First-principles data

Q: What does revPBE give for In2B2N2AsP (Pm) (remark: doubtful: it includes the strain energy of another functional's geometry)?
A: The energy relative to the composition-weighted average of InBNP and InBNAs in their P3m1 forms is 0.060 meV atom⁻¹.